DFT results

triclinic Cu2MgV2O8 (space group #2)
functional: r2SCAN+U
maximum local moment m_max: 0.69 μ_B
J_s: 0.00 T
FM stabilisation energy against the most favourable competing order: -6.2 meV per magnetic atom